Simulation summary

Task: estimate the DD-RSH-CAM result for the point defect Se_Sb in half-Heusler ScPdSb [F-43m] (remark: further charges may be stable).
Answer: (0/+) level relative to the valence band maximum 0.28 eV and (0/+) level's depth below the conduction band minimum 0.03 eV

Task: estimate the r2SCAN+rVV10 with HSE06 band edges result for La2MgZnTe5 [Cmc21].
Answer: p-type Fermi-level pinning energy relative to the valence band maximum 0.11 eV and n-type doping limit below the CBM -0.01 eV

Task: estimate the r²SCAN result for migration of the Ca interstitial in bixbyite In2O3 (q = +2).
Answer: migration barrier for 3D percolation 1.43 eV

Q: What does r²SCAN give for the point defect Vac_V^{×} in TiVN2 [P4/mmm] (V-rich)?
A: The energy of formation is 1.9 eV.

Task: estimate the r²SCAN result for the K3YV2O8 (0001) surface [P-3m1] (outermost layer a half-occupied layer of K, subsurface O, from the bulk band edges).
Answer: conduction band minimum below the vacuum level 2.6 eV

Task: estimate the r2SCAN+rVV10 result for a random alloy of SnS0.1Te0.9 [Pnma].
Answer: cell volume per atom 32 Å³/atom

Q: What does r²SCAN give for the ScRhO3 (010) surface [P21/c] (outermost layer a half-occupied layer of O, subsurface O and 2 Rh)?
A: The work function φ is 5.0 eV.

Task: estimate the r2SCAN with HSE06 band edges result for the point defect V_Ba in BaAu2O4 [I41/a] (in equilibrium with the phases into which the crystal would decompose).
Answer: defect formation energy of the -2 charge state for EF at the valence band edge 6.94 eV

Q: What does r²SCAN give for the Ba2H3I (10-10) surface [P-3m1] (outermost layer a half-occupied layer of HI, subsurface BaH, from the bulk band edges)?
A: The ionisation energy is 4.7 eV.

Task: estimate the r²SCAN result for the SrSiO3 (211) surface [Pm-3m] (outermost layer a half-occupied layer of O, subsurface SrSiO).
Answer: γ_surf 0.5 J m-2

Task: estimate the r2SCAN+rVV10 with HSE06 band edges result for Se on Mo's site in WMoSe4 [P-6m2] (in the growth that favours it most) (remark: further charges may be stable).
Answer: formation energy for EF in the middle of the band gap 3.04 eV

Q: What does r²SCAN give for the point defect V_Si^{×} in Sc3Si [P42/n] (Si-rich)?
A: The energy of formation is 3.1 eV.